First-principles data

Calculations on Sr2Ni2In (C2/c) with r2SCAN meta-GGA yield a ⟨q_Bader⟩(Sr) of 1.24 e, a ⟨q_Bader⟩(Ni) of -0.91 e and a ⟨q_Bader⟩(In) of -0.66 e.